First-principles data

| Crystal | Space group | Case | Functional | Remark | Result |
|---|---|---|---|---|---|
| orthorhombic Ag2ClF2(001) | Fddd | 9.5 Å thin film | HSE06 | - | mean density of states in a window of roughly ±0.2 eV centred on E_F 0.479 states/eV per atom |
| tetragonal MnNiCu2(100) | I-4m2 | 5.4 Å thin film | PBEsol | doubtful | mean density of states in a window of roughly ±0.2 eV centred on E_F 0.605 states/eV per atom; near-E_F spin polarization -33.01 % |
| Hf3Pd2NiGaAl2 | - | (010)-oriented film, ~12 Å slab cut parallel to {10-10} of the hexagonal parent structure, with Cu occupying the outermost Pd sites | optB88-vdW | - | mean density of states in a window of roughly ±0.2 eV centred on E_F 0.626 states/eV per atom |
| Y2SbTe | R-3m | (11-20) surface, 6.5 Å film | r2SCAN | - | mean density of states in a window of roughly ±0.2 eV centred on E_F 0.435 states/eV per atom |
| orthorhombic Sc2Si3 | Fdd2 | - | HSE06 | - | mean density of states in a window of roughly ±0.2 eV centred on E_F 0.303 states/eV per atom |
| orthorhombic Y6Au5Sn(010) | Cmmm | 22.8 Å thin film | HISS | - | mean density of states in a window of roughly ±0.2 eV centred on E_F 0.459 states/eV per atom |
| Ag2Zn3Ga2 | C2/m | (001) surface, 19.6 Å film | HSE06 | - | mean density of states in a window of roughly ±0.2 eV centred on E_F 0.266 states/eV per atom |
| monoclinic ZnGa4Al5 | P2/m | - | HSEsol | - | mean density of states in a window of roughly ±0.2 eV centred on E_F 0.370 states/eV per atom |
| Pt4AuSn | P21/m | (001) surface, 20.8 Å film | HSE06 | - | mean density of states in a window of roughly ±0.2 eV centred on E_F 0.500 states/eV per atom |
| rhombohedral Rh3In4(0001) | R-3m | 7.2 Å thin film | MVS | - | mean density of states in a window of roughly ±0.2 eV centred on E_F 0.553 states/eV per atom |
| tetragonal Ba4Mg3(101) | I4/mmm | 4.2 Å thin film | r2SCAN | - | mean density of states in a window of roughly ±0.2 eV centred on E_F 1.592 states/eV per atom |
| tetragonal Ta3W2Ru | P4/mmm | - | HISS+SOC | - | mean density of states in a window of roughly ±0.2 eV centred on E_F 0.300 states/eV per atom |